| Formula | Symmetry | System | Method | Remark | Result |
|---|---|---|---|---|---|
| CaMg3Hf4Co6 | Pm | - | HSE06 | doubtful: the average over energy may be far from the value at the Fermi level itself, and can even change the other way | density of states within about 0.4 eV of the Fermi level 0.491 states/eV per atom |
| H2VO3 | C2/c | without spin polarization | rev-vdW-DF2 | - | density of states within about 0.4 eV of the Fermi level 0.349 states/eV per atom; energy relative to the ferromagnetic start 105.8 meV per V atom |
| Cu9Hg2Ge | P4/mmm | - | PBEsol | - | lowest optical phonon at the zone centre (negative if imaginary) 62.67 cm⁻¹ |
| HgN2 | C2/m | - | PBEsol | - | shortest distance from Hg to its first shell of neighbours 3.352 Å; longest distance from Hg to its first shell of neighbours 3.862 Å |